Simulation summary

## reaction HCOOH* → CHOH* + O* on Ru(0001) precovered with 0.6 p-cymene per nm², 1.59 nm² cell, cymene: p-cymene
RPBE//rev-vdW-DF2 results
remark: any barrier to entering the layer is left out
transition-state energy relative to the gas-phase reactant: 0.72 eV